EAM (force field) predicts that hexagonal Laves phase TiFe2 (-3% biaxial strain in the (0001) plane) has an energy relative to the unstrained cell of 26.46 meV/atom and a mean in-plane stress, positive in tension of -11.16 GPa. PBEsol gives HgZn3S2Se2 (space group Cm, #8) (+0.75% uniaxial strain along [100]) an energy relative to the unstrained cell of 0.224 meV/atom and a uniaxial stress, positive in tension of 0.628 GPa.